Computed values

Task: estimate the r2SCAN result for the (100) SmNi2Sn2 surface (P21/m) (without spin polarization).
Answer: workfunction 4.2 eV